First-principles data

Compound & Symmetry & Theory & Result \\
\hline
MnCo₄Al₂In & Pmmm, #47 & DFT-HSE06 & magnetic moment per atom 1.20 μ_B/atom \\
ScPtP & P-6m2 & PET-OMAD-S (machine-learned potential) & formation energy per atom -1.27 eV per atom \\